Calculated properties

rhombohedral AgTcF6 [R-3]
functional: DFT (r2SCAN)
formation energy per atom: -2.08 eV/atom

Ca2Ni4Ge3P [P4mm]
functional: DFT (r2SCAN)
Drude plasma frequency: 4.65 eV
Fermi velocity v_F (rms): 4.72 ×10⁵ m/s
ρ_0 × λ: 11.4 ×10⁻¹⁶ Ω m²
min. plasma freq.: 4.52 eV
ω_p,max: 4.71 eV
ρλ along the most favorable axis: 10.3 ×10⁻¹⁶ Ω m²

tetragonal CaY2Pt2 [P4/mbm]
functional: DFT (r2SCAN)
reflectance at a wavelength of 450 nm: 41 %
reflectance at a wavelength of 550 nm: 48 %
reflectance at a wavelength of 633 nm: 58 %
reflectance at a wavelength of 650 nm: 58 %

PtRuO4 [P21/c]
functional: hybrid DFT (HSE06)
calculated smallest valence-to-conduction band separation at the same k-point: 1.69 eV